DFT results

| compound | symmetry | system | method | remark | result |
|---|---|---|---|---|---|
| elementary step Al(CH₃)₃* → Al(CH₃)₂* + CH₃* over the Al termination of RuAl(100) in the presence of preadsorbed fluorine (14.9 atoms/nm²) | - | 1.07 nm² of surface per periodic cell | rev-vdW-DF2 | this method missed its lab check on clean surfaces' barriers; the surface itself rearranges | activation barrier from the adsorbed reactant 0.51 eV; reverse activation barrier from the separately adsorbed products 1.17 eV |
| reaction CH₃N(C)CH₂C(CH₃)O* + O* → CH₃N(C)CH₂C(CH₂)O* + OH* on the Ni(111) surface | - | - | RPBE//rev-vdW-DF2 | the barrier may be too low, as DFT didn't follow the whole path | activation barrier from the separately adsorbed reactants 0.51 eV |
| cubic Y2O3 | Ia-3 | Ge on Y's site next to interstitial H, charge -1, spin 1/2, on the Y site with 6 O at a mean 2.28 Å, about C1 symmetry, nucleus: O with 1 H at 0.99 Å and 3 Y at 2.28 to 2.38 Å, 3.23 Å from the atom with the most spin | HSE06 | this charge is never the stable one | net p spin on the atom (in its PAW sphere) 0.029 electrons |
| gaseous SbCl2(OiPr) | - | name: dichloro(isopropoxo)antimony | B2GP-PLYP-D3(BJ)//ωB97X-D3(BJ) | not checked against measurements; the ion is at best metastable | adiabatic ionization energy 9.60 eV |
| decomposition of adsorbed Si(CH₃)₂(OC(CH₃)(CHC(CH₃)(O))) to adsorbed Si(CH₃)(OC(CH₃)(CHC(CH₃)(O))) and adsorbed CH₃ on Pt(111) | - | - | harmonic transition-state theory on optB88-vdW//rev-vdW-DF2 | the same calculation in rev-vdW-DF2 missed its lab check on barriers | log10 of the forward rate constant in s⁻¹ (200 °C) 6.7; log10 of the forward rate constant in s⁻¹ (300 °C) 7.7; log10 of the forward rate constant in s⁻¹ (400 °C) 8.4; log10 of the backward rate constant in s⁻¹ (300 °C, per site at unit coverages) 2.7 |
| Zn₂SnO₄ (P₄₁₂₂) with Hf at 1.5×10²¹ cm⁻³ on 12.5% of Sn sites | - | periodic dopants in the neutral charge state, lattice vectors of the r2SCAN-relaxed undoped host, spin-orbit effects omitted | LAK on r²SCAN geometries | the same calculation in HSE06 missed its lab check | calculated change in the band gap on doping (between the host-like band edges) 0.157 eV |
| W | Im-3m | ordered alloy with La on 1 of 16 W sites, neutral W15La cell of symmetry Pm-3m, in tension along [100], other stresses relaxed | RPBE | not checked against measurements; earlier instabilities weren't tested | ideal tensile strength (first peak of the true stress) 21.4 GPa; engineering tensile strain at the peak stress 11.1 %; change in the ideal tensile strength from the pure host's -22.0 % |
| alpha-quartz SiO2 | P3221 | N on O's site next to Zr on Si's site, charge +2, spin 1/2, about C1 symmetry, nucleus: Si with 3 O at 1.58 to 1.69 Å and 1 N at 1.79 Å, 1.79 Å from the atom with the most spin | DD-PBE0 on HSE06 geometries | - | net spin on the atom (in its Voronoi cell) 0.009 electrons |
| ferroelectric Pca2_1 Hf₀.₅Zr₀.₅O₂(001) film sandwiched between W(110) electrodes under short-circuit conditions | - | 8 cation planes thick, ordered alloy, bcc W strained to fit the film, abrupt single-domain model, polarization counted from cubic fluorite, with Hf in place of all the outermost cations at its top interface, polarized away from the top interface | r²SCAN+rVV10 | not checked against measurements | out-of-plane polarization in the film's middle as a share of the bulk's 108 % |
| amorphous In-Zn oxide (In:Zn = 2:1) | - | O atom (bonded to 2 In and 1 Zn; to 2 In and 2 Zn without the defect; 2.54 Å from the defect) at an O vacancy holding one H (charge +1; as H on metal; the missing O was bonded to 3 In and 1 Zn; nearest metals Zn at 2.0 Å, In at 2.1 Å, In at 2.2 Å, In at 2.8 Å and In at 3.5 Å) | r2SCAN | such values missed their lab check; a learned potential made the glass | quadrupole coupling C_Q of ¹⁷O 4.88 MHz; field-gradient asymmetry η 0.48 |
| titania | No. 136 | rutile-type, (110)[001] shear, all other stress components relaxed | r2SCAN | past the first instability in r2SCAN | strain normal to the plane (at 3.5% shear strain) 0.0 %; strain normal to the plane (at 7% shear strain) 0.2 %; strain normal to the plane (at 10.5% shear strain) 0.4 %; strain normal to the plane (at 14% shear strain) 0.8 %; strain normal to the plane (at 17.5% shear strain) 1.3 %; strain normal to the plane (at 21% shear strain) 2.0 % |
| purple gold | No. 225 | isolated [100] nanowire with a diameter of 0.59 nm, made, 9 atoms per unit cell, composition Al₆Au₃, T = 300 K, transport along the wire axis | PBEsol + non-self-consistent spin-orbit coupling on rescaled r²SCAN geometries | not checked against measurements; partly reconstructed from the ideal cut; run without spin, though it may be magnetic | ballistic conductance (Fermi level shifted by -0.2 eV) 1.47 G₀; ballistic conductance (Fermi level shifted by -0.1 eV) 1.60 G₀; ballistic conductance (Fermi level shifted by +0.1 eV) 2.63 G₀; ballistic conductance (Fermi level shifted by +0.2 eV) 2.01 G₀ |
| hydroxylated monoclinic HfO2(001), with 7.6 bridging OH per nm² | - | surface Hf atom (bonded to 6 O, and to O of the adsorbate; 1.1 Å below the adsorbate-free surface's top heavy atom) beside the adsorbed product of the step O-H* + Ti(OiPr)4 → O-Ti(OiPr)3* + iPrOH, coverage 0.95 per nm² | r²SCAN+rVV10 | the product may have lower forms | shortest bond length Hf-O 2.01 Å; longest bond length Hf-O 2.32 Å; bond length Hf-O (to the adsorbate) 2.24 Å |
| single V adatom on monolayer WS₂ | - | - | r²SCAN+rVV10 | this method missed its lab check on metal adatoms | adsorption energy from the free atom (negative if bound) -1.929 eV |
| gallium(III) arsenide | - | S–Cu complex (S_As–Cu_Ga), minimum-energy configuration at every charge state | HSE06 | - | change in formation energy at a hydrostatic volume change of -1.5% (charge 0) -64 meV; change in formation energy at a hydrostatic volume change of +1.5% (charge 0) 59 meV; change in formation energy at -2% biaxial strain in the (001) plane in the most favourable orientation (charge 0) -188 meV; change in formation energy at +2% biaxial strain in the (001) plane in the most favourable orientation (charge 0) 10 meV; change in formation energy at -1% strain under uniaxial stress along [110] in the most favourable orientation (charge 0) -77 meV; change in formation energy at +1% strain under uniaxial stress along [110] in the most favourable orientation (charge 0) 6 meV |
| zinc(II) oxide | - | substitutional Te on the O site, net magnetization 1 μB (q = +1), 0 μB (q = 0) | r2SCAN | such values missed their lab check | effective phonon energy (charge +1, along the +1/0 configuration coordinate) 19 meV; relaxation energy (charge 0, from the geometry of charge +1) 0.50 eV; Huang Rhys factor (charge 0, from the geometry of charge +1) 16; effective phonon energy (charge 0, along the +1/0 configuration coordinate) 22 meV; emission width at 0 K (electron capture at charge +1) 0.34 eV |
| ferroelectric Pca2_1 Hf₀.₅Zr₀.₅O₂(111) film sandwiched between Ru(0001) electrodes under short-circuit conditions | - | 6 cation planes thick, ordered alloy, hcp Ru strained to fit the film, abrupt single-domain model, polarization counted from cubic fluorite, with Sr in place of all the outermost cations and 1 O removed for each outermost cation at its top interface, polarized toward the top interface | r²SCAN+rVV10 | not checked against measurements; rough, as the potential in the film isn't linear | shift of the top interface's electron barrier from the stoichiometric interface's 0.65 eV |
| oxidative attack of aqueous H₂O₂, together with HF, on the Ge–Si bond of the SiGe model cluster Ge(SiH₃)₂(OH)-SiH₃ | - | 3 extra waters included explicitly, relative to the preassociated etchant at 1 M, multistep oxidation path | LC-ωPBE-D3(BJ)/SMD//B3LYP-D4 | this method missed its lab check | Gibbs energy of the product complex relative to the separated reactants (25 °C) -424.9 kJ/mol |
| nickel monosilicide | No. 62 | vacancy-mediated Sc diffusion, substitutional on the Ni site, paired with a Ni vacancy, b < a < c setting | r2SCAN | this method missed its lab check; an upper bound | activation energy of diffusion at a fixed vacancy concentration 1.41 eV |
| SiH₃Cl* dissociation into SiH₂Cl* and H* on Si-terminated NbSi₂(10-12) with 5.2 preadsorbed I atoms per nm² | - | 1.53 nm² of surface per periodic cell | RPBE//rev-vdW-DF2 | the saddle has no imaginary mode on a rigid slab; the layer rearranges into a higher form than its reference, and a lower one may exist; getting through the layer probably has a higher barrier; it binds differently on the clean surface | energy of the transition state less that on the clean surface, both relative to the gas 0.73 eV |
| θ-Al2O3 | C2/m | F on O's site next to F on O's site, charge -1, spin 1/2, on the O site with 3 Al at a mean 1.83 Å and the O site with 3 Al at a mean 1.79 Å, about C1 symmetry, nucleus: Al with 3 O at 1.79 to 1.85 Å and 1 Al at 2.46 Å, 2.46 Å from the atom with the most spin | PBEsol on HSE06 geometries | the isotropic part lacks core polarization | isotropic ²⁷Al hyperfine coupling a 274 MHz; axial ²⁷Al hyperfine coupling b (A∥ = a + 2b) 17.9 MHz |
| surface reaction of acac ligands with adsorbed H₂O to adsorbed Hacac and OH on Ir(100) | - | Hacac: acetylacetone (enol), acac: acetylacetonate | rev-vdW-DF2 | - | O-H distance in the transition state (breaking bond) 1.16 Å; O-H distance in the transition state (forming bond) 1.32 Å; magnitude of the transition state's imaginary frequency (rigid slab) 661 cm-1; net Bader charge on the adsorbate in the transition state -0.97 e; zero-point correction to the forward barrier -0.11 eV |
| parallel bilayer of CdCl2 on GaSe in AbbA AbC stacking | - | sites labeled bottom to top, uppercase for anions and lowercase for cations, strained to the same lattice parameter | r²SCAN+rVV10 | not checked against measurements | energy relative to AbbA BcA stacking 59.55 meV per unit cell; interlayer spacing between the facing atomic planes 3.808 Å; electrostatic potential step (vacuum above minus below) 12.7 mV |
| ruthenium metal | No. 194 | ordered alloy formed by replacing 1 out of every 16 Ru atoms with Pd, neutral Ru₁₅Pd supercell, space group P-6m2, uniaxial tension along [0001], all other stress components relaxed | PBEsol | - | true tensile stress (at 1% tensile strain) 5.67 GPa; true tensile stress (at 2.5% tensile strain) 13.6 GPa; true tensile stress (at 5% tensile strain) 25.1 GPa; true tensile stress (at 7.5% tensile strain) 34.2 GPa; true tensile stress (at 8.8% tensile strain) 36.9 GPa; true tensile stress (at 9.4% tensile strain) 37.9 GPa |